First-principles data

According to DFT (PBEsol), Au2AgPd2Sn [P-4m2] (on the lattice of Au2AgIn2Sn) has a density of states within about 0.2 eV of the Fermi energy of 0.511 states/eV per atom, a ħω_p (directional average) of 4.005 eV, a free-carrier plasma energy in the ab plane of 4.087 eV, an unscreened plasma frequency along c of 3.837 eV, a ρ$_{0λ}$ averaged over transport directions of 16.68 10⁻¹⁶ Ω m² and a basal-plane resistivity scaling figure of merit (ρ$_{0λ}$) of 16.59 10⁻¹⁶ Ω m².
According to GFN1-xTB (tight binding), Pb3CdTe4 [Cmmm] has a bulk modulus of 78 GPa.
According to DFT (PBEsol), CdHgMgTe$_4$Zn [Cm] has a volume of 32.4 Å³/atom.
According to PET-OMat-S (machine-learned potential), MoP2 [C2/m] (+3% biaxial strain in the (001) plane) has a volume of 15.3 Å³/atom.